Computed values

C4H4TlI3N2 (space group P-1) (uniaxially strained by -1.5% along [010]) was studied in HSE06+D3(BJ) (remark: doubtful), where its hole mass (harmonic mean over directions) equals 2.611 m_e. SrLa2RuO6 (space group R-3) was studied in LAK (remark: doubtful), where its hole mass (harmonic mean over directions) equals 4.586 m_e. GaAl4AsSb4 (space group Imm2) was studied in TASK, where its hole mass (harmonic mean over directions) equals 0.222 m_e. In3Ga4P6As (space group Cm) was studied in optB88-vdW, where its hole mass (harmonic mean over directions) equals 0.156 m_e. Si3Ge2Sn (space group I-4m2) was studied in OFR2, where its hole mass (harmonic mean over directions) equals 0.141 m_e. Within DFT-PBEsol, Al4ZrGeS10 (space group Amm2) is found to have a hole mass (harmonic mean over directions) of 0.515 m_e. Within SCAN+rVV10, Cu2TiSe2Te (space group Imm2) is found to have a hole mass (harmonic mean over directions) of 0.667 m_e. Within DFT (r2SCAN), RbAgC2 (space group P42/mmc) (remark: doubtful: two programs disagree under PBEsol) is found to have a hole mass (harmonic mean over directions) of 2.520 m_e. Mg2GeO4 (space group I-42d) was studied in DFT-PBEsol (remark: doubtful), where its hole mass (harmonic mean over directions) equals 3.146 m_e and its Poisson's ratio (Hill average) equals 0.277. PbC2O4 (space group C2/c) (biaxially strained by -0.8% in the (010) plane) was studied in vdW-DF2 (remark: doubtful), where its hole mass (harmonic mean over directions) equals 1.660 m_e. Within rVV10, C5H10N2Se2 (space group C2/c) (same cell size and shape as C5H10N2S2) is found to have a hole mass (harmonic mean over directions) of 2.942 m_e. Within DFT (r2SCAN), BaPb2Te3 (space group P-3m1) (+1% biaxial strain in the (0001) plane) is found to have a hole mass (harmonic mean over directions) of 0.352 m_e, a median energy of the optical transitions of 3.185 eV, an energy relative to the unstrained cell of 1.109 meV/atom and a mean in-plane stress, positive in tension of 0.480 GPa. BaLaNO (space group R3m) (-2.4% (0001) biaxial strain, out-of-plane dimension fixed) was studied in DFT-PBEsol, where its hole mass (harmonic mean over directions) equals 1.016 m_e, its energy relative to the unstrained cell equals 17.56 meV/atom and its mean in-plane stress, positive in tension equals -6.162 GPa. Within MS2, Ga3Se2S (space group P3m1) (biaxially strained by +0.75% in the (0001) plane) (remark: doubtful: the cell may not be fully relaxed) is found to have a hole mass (harmonic mean over directions) of 0.388 m_e. Li2MgCdN2 (space group R3m) was studied in DFT (r2SCAN), where its hole mass (harmonic mean over directions) equals 0.550 m_e. Rb2CuCl3 (space group I4/mmm) was studied in DFT (r2SCAN), where its hole mass (harmonic mean over directions) equals 2.633 m_e.